Computed values

* Li4MgAu (space group P6/mmm), (10-10) surface: r2SCAN meta-GGA surface energy 0.57 J m-2
* BaInO3 (space group Pm-3m): r2SCAN meta-GGA formation energy -2.01 eV atom⁻¹
* AgCu₂SbS₄ (space group I-4, No. 82): HSE06 hybrid DFT calculated minimum vertical gap between the valence and conduction bands 0.48 eV
* Zn₂GeSe₄ (space group I-42m, No. 121): HSE06 hybrid DFT calculated energy band gap 2.53 eV